DFT results

Ca3Pd2Ga3Ge (P-62m); DFT-r2SCAN; nearest-neighbour bond length d(Pd–Ga): 2.74 Å; nearest-neighbour bond length d(Ga–Ge): 2.75 Å; nearest-neighbour bond length d(Ca–Pd): 2.97 Å